At the DFT-LDA level, the ordered Cd0.5Zn0.5S (010) surface [Pmc2_1, No. 26] (film thickness 20.6 Å) shows a valence band maximum below the vacuum level of 5.92 eV.
At the r²SCAN+D3(BJ) level, a sheet of YHBrI [P63mc] (1 layer) (remark: doubtful) shows an E_vac − E_CBM of 2.54 eV.
At the HSE06 hybrid DFT level, a (010) film of Ti2GaGe3 (about 11 Å thick (on the ordered crystal's own axes), with Zr for the outermost Ti) shows a N(E) within ~0.2 eV of E_F of 0.435 states/eV per atom.
At the r2SCAN meta-GGA level, the Rb3AuSn4 (100) surface [Pmmn, No. 59] (film thickness 14.1 Å) shows a calculated band-gap energy of 0.64 eV.